Q: What does scalar-relativistic Hartree-Fock give for an isolated system of one neutral fluorine atom and one neutral cesium atom (lowest electronic state found, relative to the separated-atom limit) (remark: not checked against measurements)?
A: The interaction energy (0.5 Å apart) is 965.7 eV, the interaction energy (0.6 Å apart) is 559.7 eV, the interaction energy (0.7 Å apart) is 347.1 eV, the interaction energy (0.8 Å apart) is 218.2 eV, the interaction energy (0.9 Å apart) is 133.5 eV and the interaction energy (1 Å apart) is 80.81 eV.

Task: estimate the r²SCAN ΔSCF result for a Ga atom (neighbours O at 1.90, 1.92, 1.94 and 1.97 Å; H at 1.68 Å; nearest metal Ga at 3.11 Å; 1.68 Å from the defect) at an O vacancy holding two H (charge 0; as two H on metals; the missing O was bonded to 1 In and 2 Ga; nearest metals Ga at 1.8 Å, In at 2.1 Å, Ga at 2.9 Å, Ga at 3.0 Å and Ga at 3.3 Å) in amorphous In-Ga oxide (In:Ga = 1:1) (remark: not checked against measurements; a learned potential made the glass; includes a lasting rearrangement of the glass).
Answer: core-level Ga 2p binding-energy shift (relative to its element's mean in the defect-free film) -0.43 eV

Q: What does rev-vdW-DF2 give for atomic F adlayer on Co(0001) (0.85 nm² of surface per periodic cell)?
A: The work function (1.2 per nm²) is 5.33 eV, the mean Bader charge per adsorbate (1.2 per nm²) is -0.68 e, the work function (4.7 per nm²) is 5.74 eV, the mean Bader charge per adsorbate (4.7 per nm²) is -0.67 e, the work function (7.1 per nm²) is 6.06 eV and the mean Bader charge per adsorbate (7.1 per nm²) is -0.66 e.

Task: estimate the rev-vdW-DF2//r²SCAN+rVV10 result for the reaction GeH4 → GeH3* + H* (dissociative adsorption) on adsorbate-free Mo(110) (cell cross-section 1.12 nm² parallel to the surface) (remark: not checked against measurements; other bonds change too).
Answer: reaction energy (from the separated reactants to the product) -4.10 eV

Q: What does PBEsol ΔSCF on r²SCAN+rVV10 geometries give for an S atom (bonded to H and C, and to Ru of the surface; donating an H bond to O) of intact adsorbed EtSH on (2×2)-O/Ru(0001) (0.25 ML, hcp hollow) (0.99 nm⁻² coverage) (remark: its lab check passed, but had no case like this)?
A: The core-level S 2p3/2 binding energy (from the Fermi level, calibrated to one measured line) is 163.27 eV.

Q: What does r²SCAN+rVV10 give for the band of the antisymmetric deformation of CH3 bonded to C (mixed with the scissor of CH2 bonded to C and N; antisymmetric deformation of CH3 bonded to N; 8 modes per cell) at the reacting site after the step O-H* + Hf(NEtMe)4 → O-Hf(NEtMe)3* + HNEtMe on low-cristobalite SiO₂(101) (single-silanol coverage: 4.9 nm⁻²) (cell covering 1.6 square nanometres) (remark: such values missed their lab check in r2SCAN+rVV10; the product may have lower forms)?
A: The harmonic wavenumber of the band's lowest mode is 1469 cm-1 and the harmonic wavenumber of the band's highest mode is 1495 cm-1.

Task: estimate the HSE06 + transition-state theory with r²SCAN prefactors result for H interstitial in low-density amorphous InGaZnO₄ (4.75 g/cm³) (site average) (remark: a learned potential made the glass; not checked against measurements; in r2SCAN it would probably ionise first at some sites; a larger cell would probably lower r2SCAN's barrier at some sites).
Answer: log10 of the lowest-barrier hop's rate per second (charge -1, from H on metal to a hydroxyl, at 100 °C) -1.8, log10 of the lowest-barrier hop's rate per second (charge -1, from H on metal to a hydroxyl, at 250 °C) 2.5 and log10 of the lowest-barrier hop's rate per second (charge -1, from H on metal to a hydroxyl, at 400 °C) 4.9

Q: What does RPBE//rev-vdW-DF2 give for a layer of adsorbed CN on the Si-terminated PtSi(011) slab (axes labelled so that b < a < c) (1.58 nm² of surface per periodic cell) (remark: not checked against measurements; the surface itself rearranges; at best metastable in rev-vdW-DF2; a forced packing, past saturation)?
A: The mean formation energy per adsorbate (10.8 per nm², against CH4(g), NH3(g) and H2(g)) is 3.60 eV.